Calculated properties

Formula  Symmetry  System  Method  Remark  Result
surface-hydroxylated m-HfO2(-111) (2.3 OH_t and 2.3 OH_br per nm²)  -  O atom (bonded to C and Si; accepting an H bond from O) of intact adsorbed (3-aminopropyl)triethoxysilane, coverage = 0.76/nm2  PBEsol ΔSCF on r²SCAN+rVV10 geometries  not checked against measurements; partly dissociated, with a bond stretched by over 18%; a bond of the surface opens  core-level O 1s binding-energy shift (relative to O bonded to C and Si in gaseous APTES) -0.43 eV
bilayer of a-SiO2 on top of a-InGaZnO4  -  O atom (bonded to 1 Zn at 1.99 Å and 2 In at 2.04 Å; 3.5 Å from the defect's centre; 1.2 Å into the amorphous InGaZnO4 from the interface) at an O vacancy with added H (charge +1; 1.3 Å into the amorphous SiO2 from the interface) in a stack  HSE06 ΔSCF  atoms' shifts narrowly missed their lab check; one small model of the interface; includes a wider rearrangement of the stack; atoms move off their sites; the passivant doesn't stay bonded at the defect; a lower structure may be missing  O 1s binding energy shift with respect to the same atom without the defect 0.06 eV
non-crystalline Ga2O3  -  Ga atom (bonded to 4 O; 4.00 Å from the defect) at an O vacancy (charge 0; the missing O was bonded to 3 Ga; nearest metals Ga at 1.5 Å, Ga at 1.6 Å, Ga at 2.1 Å, Ga at 3.2 Å and Ga at 3.4 Å)  HSE06 on r²SCAN geometries  such values missed their lab check; a learned potential made the glass  ⁷¹Ga quadrupole coupling C_Q (eQV_zz/h) -19.4 MHz
Al(CH3)3F(a) + MoF5(a) → Al(CH3)2F(a) + Mo(CH3)F5(a) on a Mo(111) surface  -  -  r²SCAN+rVV10//rev-vdW-DF2  the same calculation in rev-vdW-DF2 missed its lab check; only an estimate, as no saddle converged; further bonds break past the saddle  transition-state energy relative to the separately adsorbed reactants 1.85 eV
amorphous gallium zinc oxide with an atomic Ga:Zn ratio of 5:1  -  O atom (bonded to 3 Ga; 1.90 Å from the defect) at an O vacancy (charge +2; the missing O was bonded to 3 Ga; nearest metals Ga at 1.5 Å, Ga at 2.0 Å, Ga at 2.8 Å, Ga at 3.0 Å and Ga at 3.4 Å)  LAK on r²SCAN geometries  such values missed their lab check; a learned potential made the glass  ¹⁷O QCC (C_Q) 4.12 MHz
α-cristobalite SiO2(101) with 4.9 NH2 per nm²  -  band of the antisymmetric N-H stretch of NH2 bonded to Si (2 modes per cell) at the reacting site after the step N-H* + HfCl4 → N-HfCl3* + HCl, 1.6 nm² cell  r²SCAN+rVV10  such values missed their lab check in r2SCAN+rVV10; one of several forms of this termination; the product may have lower forms  intensity-weighted mean harmonic frequency 3561 cm^-1; Morse-corrected vibrational frequency 3404 cm^-1; harmonic frequency ω of the deuterated analog (D for H) 2622 cm^-1
Ir(111) (clean surface)  -  surface Ir atom (bonded to H and 9 Ir, and to Si of the adsorbate; 0.1 Å above the adsorbate-free surface's top heavy atom; one of 2 alike) beside reacted SiH2(NMe2)2 (split into C4H12N2Si (on Ir) and 2 × H (on Ir)), coverage = 0.98/nm2  PBEsol ΔSCF on r²SCAN+rVV10 geometries  its lab check passed, but had no case like this; other products may be lower  Ir 4f7/2 core-level binding energy (CLBE, Fermi-level reference, aligned to one measured peak) 60.49 eV; ΔBE(Ir 4f7/2) vs. the substrate peak -0.32 eV
wurtzite-phase Al0.67Sc0.33N(0001) layer between two molybdenum (110) contacts held at the same potential  -  8 cation planes thick, ordered alloy with zigzag chains of the rarer cation, at +2% biaxial strain, bcc Mo strained to fit the film, abrupt single-domain model  LDA on r²SCAN+rVV10 geometries  not checked against measurements; the electrode is strained by up to 5.7%  out-of-plane E-field in the film (negative if depolarizing) 1.2 MV/cm
3C-GaP  -  Tc on Ga's site, in its lowest form at each charge  DD-r²SCAN  not checked against measurements  trace of the relaxation volume tensor for q = +1, E_F at the VBM 0.2 Å3; charge-state +1 relaxation volume, Fermi level pinned to the conduction band edge -2.7 Å3; ∂E^f/∂ε_biax, (001) plane, tensile ε > 0, q = +1, E_F = VBM -1 meV/%; rate of change of formation energy with axial tensile strain, stress applied along [110] only, charge +1, electron chemical potential at the valence band maximum -1 meV/%
amorphous In-Zn oxide (In:Zn = 1:2)  -  O atom (bonded to 2 In and 3 Zn at 2.08 to 2.29 Å), defect-free, quenched sample 7  r2SCAN  such values missed their lab check; a learned potential made the glass  ¹⁷O QCC (C_Q) -2.58 MHz; η (EFG) 0.69
dissociation of adsorbed Si2Cl6 into 2 SiCl3* on Si-terminated NiSi2(111) precovered with 5.2 CH2CHCH2 nm⁻²  -  supercell area of 1.15 nm²  harmonic transition-state theory on optB88-vdW//rev-vdW-DF2  the same calculation in rev-vdW-DF2 missed its lab check on clean surfaces' barriers; the layer has a lower arrangement that the search missed; the barrier may be too high, as the path starts above the reactants' lowest state; the surface itself rearranges; the layer rearranges into a higher form than its reference, and a lower one may exist; the search may have missed a lower arrangement of the layer; the barrier may be too low, as DFT didn't follow the whole path; may be too fast, as any rise to the separated fragments isn't counted  log₁₀ of the reaction probability per gas-surface collision at 300 °C, without blocking by the layer -57.8
zinc-blende GaAs  -  zinc–vacancy defect pair (Zn_Ga–V_As), net spin moment: 1 μB for charge +1, 0 μB for charge 0, metastable defect configuration for charge 0  DD-r²SCAN  one charge is never the lowest (negative U); other motions may carry the capture; one vibration describes it poorly; from an extrapolated curve; such barriers missed their lab check, and real ones can be far lower  E_b (Marcus), electron capture, q = +1 0.11 eV
gaseous IrBr3  -  name: iridium tribromide  binary-encounter-Bethe (BEB) theory on G0W0 levels//ωB97X-D3(BJ)  not checked against measurements  ⟨σ_ion v⟩ for Maxwellian electrons at kT_e = 2 eV 7.2e-16 m³/s; ⟨σ_ion v⟩ for Maxwellian electrons at kT_e = 3 eV 5.6e-15 m³/s; ⟨σ_ion v⟩ for Maxwellian electrons at kT_e = 5 eV 3.3e-14 m³/s; ⟨σ_ion v⟩ for Maxwellian electrons at kT_e = 10 eV 1.6e-13 m³/s
organosilicate glass (SiCOH) with one methyl group to three Si (modelled as Si30C10O55H30)  -  reaction Si-O + HBr → Si-Br + H-O of one molecule with one Si-O bond, at one 1.62 Å bond picked as typical, with the attacked Si bonded to 4 O, and the leaving O to 2 Si at an angle of 137° to the bond  r²SCAN+rVV10  the glass is a bond-switching model; the attacked bond doesn't fully break  zero-point vibrational energy correction to the reaction energy (isolated molecule and bare glass as reactants) 0.15 eV
wurtzite AlN  -  beryllium–carbon defect pair (Be_Al–C_N), minimum-energy configuration at every charge state  HSE06  the pair may not be bound; not checked against measurements  hydrostatic strain-induced shift in formation energy for charge state q = -2 at ΔV/V = -1.5%, with E_F at the valence band maximum 14 meV; hydrostatic strain-induced shift in formation energy for charge state q = -2 at ΔV/V = +1.5%, with E_F at the valence band maximum -24 meV; formation energy at -2% (001) biaxial strain relative to the unstrained crystal, charge state -2, Fermi level at the valence band maximum 428 meV; formation energy at +2% (001) biaxial strain relative to the unstrained crystal, charge state -2, Fermi level at the valence band maximum -514 meV; ΔE_form (-1% strain, uniaxial stress ∥ [100], q = -2, E_F at VBM, most stable orientation) 85 meV; ΔE_form (+1% strain, uniaxial stress ∥ [100], q = -2, E_F at VBM, most stable orientation) -95 meV
theta-Al2O3  C2/m, No. 12  nitrogen–nitrogen defect pair (N_O–N_O), charge +1, spin 1/2, on the O site with 3 Al at a mean 1.79 Å and the O site with 3 Al at a mean 1.79 Å, about C2h symmetry, nucleus: Al with 3 O at 1.73 to 1.76 Å and 1 N at 1.99 Å, 1.99 Å from the atom with the most spin, mean of 4 alike  r²SCAN on HSE06 geometries  this charge is never the stable one  ²⁷Al quadrupolar coupling constant 12.5 MHz; Voronoi spin population of the atom 0.030 electrons